First-principles data

Formula  Case  Theory  Remark  Minimum O–H bond length [Å]  Largest bonded O–H distance [Å]  Minimum O–La bond length [Å]  Largest bonded O–La distance [Å]  min. donated HB length (H···O) [Å]
(0001) face of hexagonal-phase La₂O₃ after hydroxylation, with OH at an areal density of 10.0 nm⁻²  surface O atom (bonded to 2 H and 2 La; donating 2 H bonds to O; 0.3 Å above the adsorbate-free surface's top heavy atom) beside reacted HCl (split into Cl (on La) and H (on O)), adsorbed at an areal density of 0.83/nm²  r²SCAN+rVV10  one of several forms of this termination; the surface is metastable, as it has a lower form; other products may be lower  0.98  1.02  2.60  3.05  1.55